Compound; Space group; Functional; ΔEf [eV per atom]
ScCoCuIn; F-43m; PBEsol; -0.24
ordered Cu4Si0.5Ge0.5; P4/m; PBEsol; -0.06